- Ir1 La1 O4 (P2$_1$/c, monoclinic): r2SCAN density 7.57 g/cm³, decomposition energy ΔE$_d$ (compound minus competing phases) 87 meV atom⁻¹, E$_{coh}$ 5.74 eV atom⁻¹